Simulation summary

HOCl + Ge(OH)(GeH3)3 reaction yielding HCl + Ge(OH)(GeH3)2(OGeH3) in water, in pure water, 1 M undissociated molecules, continuum solvation only | PBE0-D3(BJ)/SMD//B3LYP-D4 (remark: checked against only a few measurements) | Gibbs free energy of reaction at 25 °C -262.7 kJ mol⁻¹
Ni3Si (space group Pm-3m, No. 221), vacancy-mediated migration of W, Ni sublattice, paired with V_Ni, rich limits at the elemental references or the onset of spontaneous vacancy formation, other compounds not considered | optB86b-vdW on r2SCAN geometries (remark: the same calculation in r2SCAN missed its lab check; an upper bound; diffusion in real samples may be far faster) | activation energy for diffusion including vacancy formation in the nickel-rich limit 2.23 eV | activation energy for diffusion including vacancy formation in the silicon-rich limit 1.63 eV
a-InGaO (In:Ga = 2:1), Ga atom (bonded to 4 O; 3.84 Å from the defect) at an O vacancy holding one H (charge -1; as H on metal; the missing O was bonded to 1 In and 2 Ga; nearest metals Ga at 1.7 Å, Ga at 1.9 Å, In at 1.9 Å, In at 3.2 Å and In at 3.3 Å) | r2SCAN (remark: not checked against measurements; a learned potential made the glass; it may ionize in a larger cell; metals trap two of the electrons, and in HSE06 such forms are almost never as stable as charge +1; without the cell's charged background, about 0.2 eV higher per unit of positive charge; with the core hole its sign may differ) | initial-state contribution to the Ga 1s binding energy shift from the average over Ga atoms in the defect-free film 0.18 eV | initial-state contribution to the Ga 1s binding energy shift, referenced to the same atom with no defect present 0.16 eV
surface-hydroxylated α-Al2O3(0001) with bridge-bonded OH at an areal density of 15.3 nm⁻², band of the antisymmetric C-H stretch of CH3 bonded to C (mixed with the C-H stretch of CH2 bonded to two C; 2 modes per cell) at the reacting site after the step O-H* + Si(nPr)Cl3 → O-Si(nPr)Cl2* + HCl, cell covering 1.4 square nanometres | rev-vdW-DF2 (remark: the product may have lower forms) | mean length of the bonds involved in the stretch 1.104 Å
otherwise clean Ge(001)-2×1, reaction BCl* → B* + Cl* (decomposition of an adsorbed fragment; the group's Cl moves to a surface Ge atom that is bonded to its site) bridging neighbouring atoms of two dimers in one row (Ge and Ge), 2.56 nm² cell | HSE06-D3(BJ)//r2SCAN+rVV10 (remark: r2SCAN+rVV10 missed its lab check on barriers; the reference surface relaxed to a lower form; the surface rearranged as it relaxed) | activation barrier 1.58 eV | Ea,rev 0.89 eV
Ru (space group P63/mmc, No. 194), (0001) cleavage through a layer of substitutional Mn on Ru sites, Γ_Mn = 3.95 nm⁻² (1 per 4 primitive 2D cells), cell charge q = 0, cut between atomic planes spaced by 2.13 Å, post-cleavage state with Mn on the geometry-optimized surface | r2SCAN (remark: r2SCAN probably overstates the clean faces' magnetism) | workfunction (of the face with Mn) 4.80 eV
CF2 adsorbate on hydroxylated monoclinic ZrO2(-111) with surface densities of 2.3 nm⁻² terminal OH, 2.3 nm⁻² bridging OH and 2.3 nm⁻² H2O, adsorbed without dissociation, 0.75/nm² | ωB97M-V//r2SCAN+rVV10 (remark: not checked against measurements; at best metastable, as a reacted form is lower in r2SCAN+rVV10; a bond of the surface opens) | E_ads (negative for stable adsorption) -1.56 eV
trigonal YOF, Pt_Y | HSE06 | shortest Pt–O bond length, q = +3 1.80 Å | off-center distance of the Pt dopant, charge state +3 0.28 Å | shortest Pt–O bond length, q = +2 1.87 Å | off-center distance of the Pt dopant, charge state +2 0.29 Å | shortest Pt–O bond length, q = +1 1.96 Å | off-center distance of the Pt dopant, charge state +1 0.30 Å